When Cd2ZnS2Te in P3m1 is calculated with PBEsol, the G_Hill is 17.45 GPa, the E_VRH is 47.29 GPa, the elastic modulus C11 is 77.77 GPa, the elastic modulus C12 is 40.12 GPa, the elastic modulus C13 is 39.06 GPa and the elastic modulus C33 is 101.4 GPa.

When ZnY2SiN4 in I-42m, No. 121 is calculated with SevenNet-0 (machine-learned potential), the G_Hill is 32.35 GPa, the E_VRH is 89.20 GPa, the elastic modulus C11 is 182.0 GPa, the elastic modulus C12 is 108.3 GPa, the elastic modulus C13 is 107.1 GPa and the elastic modulus C33 is 124.3 GPa.

We ran PBEsol on ZnHg4Se2Te3 in I-4m2, No. 119 and found that its G_Hill is 15.30 GPa, its E_VRH is 41.41 GPa, its elastic modulus C11 is 72.72 GPa, its elastic modulus C12 is 27.44 GPa, its elastic modulus C13 is 40.99 GPa and its elastic modulus C33 is 58.89 GPa.

When NbNi2Si3 in R3m, No. 160 is calculated with PET-OMat-S (machine-learned potential), the G_Hill is 65.01 GPa, the E_VRH is 171.3 GPa, the elastic modulus C11 is 240.7 GPa, the elastic modulus C12 is 107.0 GPa, the elastic modulus C13 is 113.0 GPa and the elastic modulus C33 is 264.8 GPa.

We ran MACE-MPA-0 (machine-learned potential) on CsLiIrCl6 in P312, No. 149 and found that its G_Hill is 5.62 GPa, its E_VRH is 14.88 GPa, its elastic modulus C11 is 22.88 GPa, its elastic modulus C12 is 11.77 GPa, its elastic modulus C13 is 9.36 GPa and its elastic modulus C33 is 20.31 GPa.

When Ir3Co13 in Cmm2 is calculated with MACE-MPA-0 (machine-learned potential), the G_Hill is 103.7 GPa, the E_VRH is 269.1 GPa, the ν_VRH is 0.297, the isotropic aggregate V_P is 5.488 km/s, the polycrystalline transverse sound velocity is 2.949 km/s and the Debye temperature (elastic) is 432.0 K.

When AgCuAl4 in C2/m, No. 12 is calculated with PET-OMat-S (machine-learned potential), the G_Hill is 21.06 GPa, the E_VRH is 58.37 GPa, the ν_VRH is 0.386, the isotropic aggregate V_P is 4.827 km/s, the polycrystalline transverse sound velocity is 2.079 km/s and the Debye temperature (elastic) is 278.3 K.

We ran PET-MAD-S 1.6+D3(BJ) (machine-learned potential) on Na2TeF6 in P-31c and found that its G_Hill is 15.62 GPa, its E_VRH is 40.55 GPa, its maximum phonon frequency at Γ (simulation cell) is 538.6 cm^-1, its E − E(P312 ordering) is -3.045 meV atom⁻¹, its ν_VRH is 0.298 and its isotropic aggregate V_P is 3.864 km/s.

When PtNi2In in I-4m2, No. 119 is calculated with MACE-MPA-0 (machine-learned potential), the G_Hill is 48.78 GPa, the E_VRH is 133.2 GPa, the elastic modulus C11 is 195.0 GPa, the elastic modulus C12 is 142.7 GPa, the elastic modulus C13 is 147.0 GPa and the elastic modulus C33 is 220.0 GPa.

When Ga5Al3N4As4 in R3m, No. 160 is calculated with SevenNet-0 (machine-learned potential), the G_Hill is 27.80 GPa, the E_VRH is 74.45 GPa, the elastic modulus C11 is 93.13 GPa, the elastic modulus C12 is 47.10 GPa, the elastic modulus C13 is 70.97 GPa and the elastic modulus C33 is 193.8 GPa.

When Ta3NbO5 in Cm, No. 8 is calculated with MACE-MPA-0 (machine-learned potential) (remark: doubtful: it relaxed to a cell whose proportions differ from the given one's by over 8%), the G_Hill is 64.29 GPa, the E_VRH is 176.3 GPa, the ν_VRH is 0.371, the isotropic aggregate V_P is 5.322 km/s, the polycrystalline transverse sound velocity is 2.412 km/s and the Debye temperature (elastic) is 354.1 K.

We ran EAM (force field) on Fe2Pt2PdNi in P4mm, No. 99 and found that its G_Hill is 54.81 GPa, its E_VRH is 150.1 GPa, its elastic modulus C11 is 288.6 GPa, its elastic modulus C12 is 125.5 GPa, its elastic modulus C13 is 174.0 GPa and its elastic modulus C33 is 202.6 GPa.

We ran PET-MAD-S 1.6 (machine-learned potential) on Cd5Hg2Se7 in R3m and found that its G_Hill is 14.48 GPa, its E_VRH is 39.43 GPa, its elastic modulus C11 is 71.45 GPa, its elastic modulus C12 is 37.88 GPa, its elastic modulus C13 is 33.57 GPa and its elastic modulus C33 is 75.81 GPa.

When Nb3Fe in P4/mmm, No. 123 is calculated with MACE-MPA-0 (machine-learned potential), the G_Hill is 55.37 GPa, the E_VRH is 152.1 GPa, the elastic modulus C11 is 276.1 GPa, the elastic modulus C12 is 179.8 GPa, the elastic modulus C13 is 149.1 GPa and the elastic modulus C33 is 290.4 GPa.

We ran PET-OMat-S (machine-learned potential) on CuPtNi2Al2 in Amm2, No. 38 and found that its G_Hill is 65.61 GPa, its E_VRH is 173.4 GPa, its ν_VRH is 0.322, its isotropic aggregate V_P is 5.176 km/s, its polycrystalline transverse sound velocity is 2.655 km/s and its Debye temperature (elastic) is 378.6 K.

We ran SevenNet-0 (machine-learned potential) on La2Pt2In in P4/mbm, No. 127 and found that its G_Hill is 12.28 GPa, its E_VRH is 35.07 GPa, its elastic modulus C11 is 85.74 GPa, its elastic modulus C12 is 81.21 GPa, its elastic modulus C13 is 72.79 GPa and its elastic modulus C33 is 110.2 GPa.

We ran PET-OMat-S (machine-learned potential) on YCo2As2 in I4/mmm and found that its G_Hill is 58.39 GPa, its E_VRH is 149.8 GPa, its elastic modulus C11 is 208.3 GPa, its elastic modulus C12 is 64.41 GPa, its elastic modulus C13 is 79.53 GPa and its elastic modulus C33 is 172.7 GPa.

We ran SevenNet-0 (machine-learned potential) on Na2Ge4O9 in Pca21, No. 29 and found that its G_Hill is 30.97 GPa, its E_VRH is 80.86 GPa, its ν_VRH is 0.306, its isotropic aggregate V_P is 5.153 km/s, its polycrystalline transverse sound velocity is 2.726 km/s and its Debye temperature (elastic) is 388.2 K.

We ran PET-OMAD-S (machine-learned potential) on CdHg4Te5 in I-4 and found that its G_Hill is 9.72 GPa, its E_VRH is 26.88 GPa, its elastic modulus C11 is 48.21 GPa, its elastic modulus C12 is 30.91 GPa, its elastic modulus C13 is 35.00 GPa and its elastic modulus C33 is 44.39 GPa. Measurements on Hg0.8Cd0.2Te (alloy, F-43m) find a Young's modulus of 48.1 GPa (single crystal, (111) face, Bridgman-grown).

When MnFeGe2 in P4/mmm is calculated with PET-OMat-S (machine-learned potential), the G_Hill is 49.66 GPa, the E_VRH is 136.2 GPa, the elastic modulus C11 is 239.9 GPa, the elastic modulus C12 is 160.5 GPa, the elastic modulus C13 is 131.7 GPa and the elastic modulus C33 is 263.4 GPa.

We ran MACE-MPA-0 (machine-learned potential) on TaNi7 in Fm-3m, No. 225 and found that its G_Hill is 82.86 GPa, its E_VRH is 220.0 GPa, its elastic modulus C11 is 270.4 GPa, its elastic modulus C12 is 184.3 GPa, its elastic modulus C44 is 128.2 GPa and its ν_VRH is 0.328.

We ran MACE-MPA-0+D3(BJ) (machine-learned potential) on Ca3YNP2 in Immm, No. 71 and found that its G_Hill is 46.19 GPa, its E_VRH is 113.5 GPa, its ν_VRH is 0.228, its isotropic aggregate V_P is 6.464 km/s, its polycrystalline transverse sound velocity is 3.836 km/s and its Debye temperature (elastic) is 454.5 K.

We ran PET-OMat-S (machine-learned potential) on Ir4Pt3 in Imm2, No. 44 and found that its G_Hill is 123.5 GPa, its E_VRH is 323.8 GPa, its ν_VRH is 0.311, its isotropic aggregate V_P is 4.579 km/s, its polycrystalline transverse sound velocity is 2.398 km/s and its Debye temperature (elastic) is 324.1 K.

When Mg3CdN2O in P4/mmm, No. 123 is calculated with CHGNet 0.3.0 (machine-learned potential), the G_Hill is 35.85 GPa, the E_VRH is 96.79 GPa, the elastic modulus C11 is 187.5 GPa, the elastic modulus C12 is 45.94 GPa, the elastic modulus C13 is 70.50 GPa and the elastic modulus C33 is 228.8 GPa.

When TaRuFeIn in F-43m (on the lattice of TaRuFeAl) is calculated with MACE-MPA-0 (machine-learned potential), the G_Hill is 139.3 GPa, the E_VRH is 369.9 GPa, the elastic modulus C11 is 513.0 GPa, the elastic modulus C12 is 278.9 GPa, the elastic modulus C44 is 156.6 GPa and the ν_VRH is 0.327.

We ran PET-OMat-S (machine-learned potential) on Cu3Bi in Pmmn, No. 59 and found that its G_Hill is 29.26 GPa, its E_VRH is 78.92 GPa, its ν_VRH is 0.348, its isotropic aggregate V_P is 3.523 km/s, its polycrystalline transverse sound velocity is 1.699 km/s and its Debye temperature (elastic) is 223.9 K.

We ran MACE-MPA-0 (machine-learned potential) on Mg4ZnCdSe6 in C2, No. 5 and found that its G_Hill is 35.56 GPa, its E_VRH is 89.68 GPa, its ν_VRH is 0.261, its isotropic aggregate V_P is 4.734 km/s, its polycrystalline transverse sound velocity is 2.693 km/s and its Debye temperature (elastic) is 322.4 K.

We ran SevenNet-l3i5 (machine-learned potential) on Zr3CrIn2C2 in P3m1, No. 156 and found that its G_Hill is 49.56 GPa, its E_VRH is 130.2 GPa, its elastic modulus C11 is 200.3 GPa, its elastic modulus C12 is 88.98 GPa, its elastic modulus C13 is 73.02 GPa and its elastic modulus C33 is 179.5 GPa.

When CaNb2O6 in C2/m, No. 12 is calculated with r2SCAN, the G_Hill is 52.23 GPa, the E_VRH is 134.0 GPa, the ν_VRH is 0.283, the isotropic aggregate V_P is 6.337 km/s and the polycrystalline transverse sound velocity is 3.486 km/s.

When Mo3Ru2Cu3 in R32, No. 155 is calculated with MACE-MPA-0 (machine-learned potential), the G_Hill is 59.17 GPa, the E_VRH is 164.1 GPa, the elastic modulus C11 is 320.8 GPa, the elastic modulus C12 is 204.2 GPa, the elastic modulus C13 is 212.2 GPa and the elastic modulus C33 is 270.6 GPa.

When Pd2AgSb in P4/mmm is calculated with PET-OMat-S (machine-learned potential) (remark: doubtful: it relaxed to a cell whose proportions differ from the given one's by over 8%), the G_Hill is 23.39 GPa, the E_VRH is 65.78 GPa, the elastic modulus C11 is 162.9 GPa, the elastic modulus C12 is 75.36 GPa, the elastic modulus C13 is 110.2 GPa and the elastic modulus C33 is 137.8 GPa.

We ran r2SCAN on Hg2SnSiP4 in I-4, No. 82 (cell parameters taken from Hg2GeSiP4) and found that its G_Hill is 37.33 GPa, its E_VRH is 99.65 GPa, its elastic modulus C11 is 136.6 GPa, its elastic modulus C12 is 80.38 GPa and its elastic modulus C13 is 86.81 GPa.